Calculated properties

DFT-r2SCAN run on Ni interstitial in a-In2O3, charge -1, mean over cells' lowest sites (remark: this method missed its lab check; a learned potential made the glass; charge or spin leaves the guest in some cells) finished: distance from Ni to its nearest atom = 1.93 Å
DFT-r2SCAN run on amorphous In-Ga oxide (In:Ga = 1:2), Ga atom (bonded to 5 O at 1.82 to 2.31 Å), defect-free, quenched sample 3 (remark: such values missed their lab check; a learned potential made the glass) finished: quadrupole coupling C_Q of ⁷¹Ga = -28.8 MHz, field-gradient asymmetry η = 0.32
RPBE on rescaled rev-vdW-DF2 geometries run on In_Ta defect at a depth of 0.9 Å in N-terminated ε-TaN(10-11), In relaxes off the site (remark: the same calculation in rev-vdW-DF2 missed its lab check on pure metals; a host atom moved far off its site) finished: substitution energy (In taken from gaseous InH3 minus 3/2 H2, Ta returned to solid Ta) = 0.10 eV, segregation energy (from the like site 3.3 Å deep, negative if this site is favored) = -2.55 eV
PBEsol ΔSCF on r²SCAN+rVV10 geometries run on bare Ir(111), N atom (bonded to 2 C and Al) of intact adsorbed Al(NMe2)3, coverage 0.98 per nm² (remark: its lab check passed, but had no case like this) finished: core-level N 1s binding energy (from the Fermi level, calibrated to one measured line) = 397.22 eV
RPBE//r²SCAN+rVV10 run on H:3C-SiC(001) (2×1 reconstruction), reaction Cl(g) + H* → HCl(g) (abstraction by a radical) at a surface Si atom, 1.52 nm² cell (remark: not checked against measurements; the path is probably at a poor site) finished: reaction energy (from the separated reactants to the separated products) = -0.95 eV, reaction energy (from the separated reactants to the adsorbed products, before desorption) = -1.00 eV, desorption energy of the gaseous product = 0.05 eV
DFT-HSE06 run on bixbyite In2O3 in Ia-3, Os on In's site, on the In site with 6 O neighbours at a mean 2.18 Å, net spin 2 μB at charge +3 and 3 μB at charge +2, in a metastable form at charge +3 (remark: the host also self-traps holes; such energies were too low in their lab check) finished: vertical photoionization energy (hole release from charge +3) = 1.21 eV
RPBE//r²SCAN+rVV10 run on (110)-oriented MgF2 surface, reaction Mg* + 2 F* + Hdmae(g) → Mg vacancy + MgF(dmae)(g) + HF(g) (dmae = 2-dimethylaminoethoxide) at a top Mg atom (originally bonded to 5 F), 1.58 nm² cell (remark: r2SCAN+rVV10 missed its lab check on which materials etch) finished: overall reaction energy per atom removed = 4.39 eV
DFT-r2SCAN run on h-BN in P63/mmc, C on B's site next to a vacancy of N, at the measured lattice, charge -2 (remark: such values missed their lab check) finished: initial-state N 1s binding-energy shift from the perfect crystal (one atom 3.4 Å from the defect's centre) = -1.59 eV, initial-state N 1s binding-energy shift from the perfect crystal (one atom 3.5 Å from the defect's centre) = -2.16 eV, initial-state N 1s binding-energy shift from the perfect crystal (one atom 3.6 Å from the defect's centre) = -2.13 eV, initial-state N 1s binding-energy shift from the perfect crystal (one atom 3.7 Å from the defect's centre) = -2.21 eV
DFT-r2SCAN run on In-Ga-Zn oxide (amorphous, 5:1:6 metal atomic ratio), O atom (bonded to 1 In and 3 Zn; 3.08 Å from the defect) at an O vacancy (charge +2; the missing O was bonded to 2 In and 2 Zn; nearest metals Zn at 2.1 Å, In at 2.2 Å, In at 2.3 Å, Zn at 2.4 Å and Zn at 3.2 Å) (remark: not checked against measurements; a learned potential made the glass; without the cell's charged background, about 0.2 eV higher per unit of positive charge; with the core hole its sign may differ) finished: initial-state O 1s binding-energy shift (relative to its element's mean in the defect-free film) = 0.38 eV, initial-state O 1s binding-energy shift (relative to the same atom without the defect) = 0.29 eV
DFT-HSE06 run on hafnium zirconium oxide (HfZrO4) in Pc, defect pair of titanium replacing hafnium and carbon replacing oxygen (Ti_Hf–C_O), polar orthorhombic phase, Hf and Zr in alternate (001) planes, charge +1, spin 1/2, on the O site with 2 Hf and 1 Zr at a mean 2.11 Å, about C1 symmetry, nucleus: O with 1 Ti at 1.96 Å, 2 Zr at 2.14 to 2.28 Å and 1 Hf at 2.26 Å, 2.65 Å from the atom with the most spin (remark: this charge is never the stable one) finished: principal ¹⁷O hyperfine value (smallest in size) = -7.21 MHz, principal ¹⁷O hyperfine value (middle in size) = -7.35 MHz, principal ¹⁷O hyperfine value (largest in size) = -19.4 MHz, core-polarization part of the isotropic ¹⁷O hyperfine coupling = 2.94 MHz
r²SCAN+rVV10//rev-vdW-DF2 run on bond cleavage in Si2H6* to yield SiH3SiH2* and H* on Rh(211) with an acetylacetonate adlayer of 1.7 ligands nm⁻², 1.78 nm² cell, acac: acetylacetonate (remark: the same calculation in rev-vdW-DF2 missed its lab check on clean surfaces' barriers; it may split as it lands; only an estimate, as no saddle converged; the slab's lower magnetic state isn't used) finished: activation barrier from the adsorbed reactant = 1.83 eV
r²SCAN+rVV10 run on antipolar o-HfO2 (Pbca) with 6.25% of cation sites occupied by Mg and 6.25% by W, stress-free, one quasi-random Hf28Mg2W2O64 cell finished: mean Bader charge of Mg = 1.78 e, mean Bader charge of Hf = 2.73 e, mean Bader charge of W = 3.15 e, mean Bader charge of O = -1.35 e
PBEsol on r²SCAN geometries run on titanium nitride (TiN) in Fm-3m, Be impurity, rich limits set by the pure elements or spontaneous vacancies, ignoring other compounds (remark: the same calculation in r2SCAN missed its lab check) finished: equilibrium activation energy of diffusion by Ti vacancies, from its most stable site (Ti-rich) = 5.60 eV, equilibrium activation energy of diffusion by N vacancies, from its most stable site (Ti-rich) = 2.82 eV, equilibrium activation energy of diffusion by Ti vacancies, from its most stable site (N-rich) = 3.07 eV, equilibrium activation energy of diffusion by N vacancies, from its most stable site (N-rich) = 10.44 eV
PBEsol on HSE06 geometries run on monoclinic ZrO2 in P21/c, Te on O's site, charge -1, spin 1/2, on the O site with 3 Zr at a mean 2.09 Å, about C1 symmetry, nucleus: Te with 4 Zr at 2.60 to 2.93 Å and 5 O at 2.71 to 2.99 Å, part of the defect, 2.6 Å from the atom with the most spin finished: net spin on the atom (in its Voronoi cell) = 0.011 electrons
DFT (LDA) run on bilayer of ZrSSe (S-Zr-Se from the bottom) in AbC BaC stacking, sites lettered from the bottom, anions in capitals (remark: not checked against measurements) finished: valence band maximum relative to the vacuum above = -5.942 eV, conduction band minimum relative to the vacuum above = -5.582 eV
DFT-PBEsol run on a CuInP2S6-type monolayer of AgGaP2Se6, relaxed from a polar start (remark: not checked against measurements; it has no polar well) finished: valence band maximum relative to the vacuum above = -5.384 eV, conduction band minimum relative to the vacuum above = -4.367 eV
harmonic transition-state theory on optB88-vdW//rev-vdW-DF2 run on reaction SiH3CH3* → CH3* + SiH3* on Si-terminated tetragonal MoSi2(112) precovered with 9.7 CO per nm², 1.24 nm² cell (remark: the same calculation in rev-vdW-DF2 missed its lab check on clean surfaces' barriers; the layer has a lower arrangement that the search missed; the barrier may be too high, as the path starts above the reactants' lowest state; the surface itself rearranges; counts from the reactant's rearranged layer; the top may be too high, as its layer is in a higher form than the reactant's; may include a further rebuilding of the surface; only an estimate, as no saddle converged) finished: log10 of the reaction probability per collision from the gas (300 °C, if the layer doesn't block it) = -20.5
r²SCAN+rVV10 run on a shorted capacitor of tetragonal (P42/nmc) HfO2 (100) between N-ended TiN(111) electrodes, 8 cation planes thick, clamped to the polar phase's lattice, pseudocubic indices, fourfold axis in the plane along the polar phase's long axis, rock-salt TiN strained to fit the film, abrupt single-domain model, at the wider of its two interfaces (remark: not checked against measurements; an electrode reconstructed; the film reconstructed here) finished: areal density of contacts from the film's Hf to the electrode's Ti = 14.0 per nm², shortest length of contacts from the film's Hf to the electrode's Ti = 3.00 Å, mean length of contacts from the film's Hf to the electrode's Ti = 3.45 Å
LDA on PBEsol geometries run on Al in Fm-3m, cobalt atoms randomly occupying aluminum lattice sites, 12.0 per 100 lattice sites, begun with parallel moments finished: density of states at the Fermi level = 0.42 states/(eV atom)
r²SCAN+rVV10 on rev-vdW-DF2 geometries run on Au(111) (clean surface), ordered monolayer of the alkyne C14H26 (R-C≡CH → RCC* + ½ H2, R = dodecyl) (remark: not checked against measurements; without the herringbone reconstruction; a small difference, which magnifies errors) finished: reaction energy per added molecule (on going from 3.92 to 4.58 per nm², negative if favourable) = -0.7 eV, reaction energy per added molecule (on going from 4.58 to 5.49 per nm², negative if favourable) = -0.9 eV
DFT-PBEsol run on (101)-oriented alpha-cristobalite SiO2 with 4.9 Q3 Si-OH surface sites per nm², band of the symmetric C-H stretch of CH3 bonded to N (6 modes per cell) at the reacting site before the step O-Mo(NMe2)3* → O-MoH(NMe2)2* + MeN=CH2 (earlier: Mo(NMe2)4 binds at O-H and loses NMe2 as HNMe2), 1.6 nm² cell (remark: such values missed their lab check in r2SCAN+rVV10) finished: harmonic wavenumber (intensity-weighted mean) = 2891 cm-1
binary-encounter-Bethe (BEB) theory on G0W0 levels//ωB97X-D3(BJ) run on gaseous SiF3(NMe2), name: (dimethylamino)trifluorosilane (remark: not checked against measurements) finished: total electron-impact ionization cross section at 10 eV = 0.0155 Å², total electron-impact ionization cross section at 12 eV = 0.243 Å², total electron-impact ionization cross section at 15 eV = 0.718 Å², total electron-impact ionization cross section at 20 eV = 2.92 Å², total electron-impact ionization cross section at 30 eV = 7.25 Å², total electron-impact ionization cross section at 50 eV = 11.5 Å²
DFT-r2SCAN run on aluminum nitride (AlN) in P6_3mc, decohesion at a (10-10) layer of zinc atoms substituting for aluminum, wurtzite structure, 1.62 Zn per nm² or 1 per 4 primitive cells of the plane, neutral cell, cut between atomic planes 1.79 Å apart, with Al and N outermost on both sides (remark: on a k-mesh that may miss the band edges) finished: calculated band gap (at a rigid opening of 0.25 Å) = 0.43 eV, calculated band gap (at a rigid opening of 0.45 Å) = 0.50 eV, calculated band gap (at a rigid opening of 0.65 Å) = 0.44 eV, calculated band gap (at a rigid opening of 0.9 Å) = 0.36 eV, calculated band gap (at a rigid opening of 1.4 Å) = 0.39 eV, calculated band gap (at a rigid opening of 2.2 Å) = 0.50 eV
DFT-HSE06 run on Al2SiO5/GaN(0001) interface with a nearby nitrogen vacancy, 1.5 Å into the GaN from interface 1, the Ga face, (0001), of GaN against Al2SiO5 (remark: one site in one model; one charge is only metastable; this method missed its lab check) finished: transition level above valence band of GaN (-1/-2) = 4.36 eV, transition level above valence band of GaN (-2/-3) = 4.41 eV
DFT-r2SCAN run on Si in Fd-3m, vacancy-type Frank partial with interstitial Fe at its core,, Burgers vector 1/3⟨111⟩, line along ⟨110⟩, fault plane (111), core structure: 5/7 ring, with every atom fourfold, one defect per 15.4 Å of line finished: distance from Fe to its nearest atom (in the bulk, charge +1) = 2.41 Å, Löwdin charge of Fe (in the bulk, charge +1) = 0.77 e, Hirshfeld moment of Fe (in the bulk, charge +1) = 2.46 μB
DFT-r2SCAN run on theta-Al2O3 in C2/m, gallium interstitial migration, path: the lowest for long-range travel along one line, charge +3 (remark: a rival form or path lies close; it may have changed its form; not checked against measurements) finished: migration barrier at -2% biaxial strain in the (001) plane = 0.870 eV
r²SCAN ΔSCF on r²SCAN+rVV10 geometries run on hydroxylated monoclinic HfO2(-111), with 2.3 terminal OH and 2.3 bridging OH per nm², C atom (in C6H15HfN2; bonded to 3 H and N; one of 2 alike) of the adsorbed product of the step O-Hf(NEtMe)3* → O-Hf(NEtMe)(NMeCHMe)* + HNEtMe (earlier: Hf(NEtMe)4 binds at O-H and loses NEtMe as HNEtMe), coverage 0.76 per nm² (remark: not checked against measurements; the product may have lower forms) finished: core-level C 1s binding-energy shift (relative to C bonded to 3 H and N in gaseous Hf(NEtMe)4, a mean over 4 such atoms) = -0.23 eV, initial-state part of the C 1s shift (relative to C bonded to 3 H and N in gaseous Hf(NEtMe)4, a mean over 4 such atoms) = 0.65 eV, final-state (screening) part of the C 1s shift (relative to C bonded to 3 H and N in gaseous Hf(NEtMe)4, a mean over 4 such atoms) = -0.88 eV
binary-encounter-Bethe (BEB) theory on G0W0 levels//ωB97X-D3(BJ) run on gaseous MoMeF4, name: tetrafluoro(methyl)molybdenum (remark: not checked against measurements) finished: total electron-impact ionization cross section at 10 eV = 0.00832 Å², total electron-impact ionization cross section at 12 eV = 0.0866 Å², total electron-impact ionization cross section at 15 eV = 0.443 Å², total electron-impact ionization cross section at 20 eV = 2.47 Å², total electron-impact ionization cross section at 30 eV = 6.22 Å², total electron-impact ionization cross section at 50 eV = 9.97 Å²
HSE06 ΔSCF on r²SCAN geometries run on In-Ga-Zn oxide (amorphous, 2:1:3 metal atomic ratio), O atom (neighbours Zn at 2.00 Å (which has 4 O), Zn at 2.02 Å (4 O), Zn at 2.07 Å (4 O), In at 2.12 Å (4 O); 2.32 Å from the defect) at an O vacancy (charge +2; the missing O was bonded to 2 In and 1 Zn; nearest metals Zn at 2.1 Å, In at 2.4 Å, In at 2.8 Å, Zn at 3.1 Å and Zn at 3.1 Å) (remark: not checked against measurements; a learned potential made the glass; includes a lasting rearrangement of the glass; without the cell's charged background, about 0.2 eV higher per unit of positive charge) finished: core-level O 1s binding-energy shift (relative to its element's mean in the defect-free film) = 0.57 eV
optB88-vdW//rev-vdW-DF2 run on the reaction CH3CH(CH3)NCH2* → CH3CH(CH3)NCH* + H* on Al-terminated NiAl(100) (remark: the same calculation in rev-vdW-DF2 missed its lab check) finished: activation barrier from the adsorbed reactant = 0.66 eV, energy of the transition state relative to the gas-phase reactant = -2.19 eV
DFT-r2SCAN run on In-Ga-Zn oxide (amorphous, 2:3:1 metal atomic ratio), 24 In atoms, defect-free, quenched sample 6 (remark: such values missed their lab check, which had only other elements; a learned potential made the glass) finished: mean size of the quadrupole coupling C_Q of ¹¹⁵In (over all) = 220 MHz, mean size of the quadrupole coupling C_Q of ¹¹⁵In (over the 10 bonded to 5 O) = 257 MHz, mean size of the quadrupole coupling C_Q of ¹¹⁵In (over the 13 bonded to 6 O) = 193 MHz
rev-vdW-DF2 with HSE06 band edges run on gallium aluminum antimonide (GaAlSb2) in P-4m2, silver at an interstitial site (Ag_i), an ordered alloy, with the pure elements as reservoirs (remark: a lower state may be missing; not checked against measurements) finished: formation energy with Fermi level in mid gap = 1.29 eV, most stable charge with Fermi level in mid gap = 1 e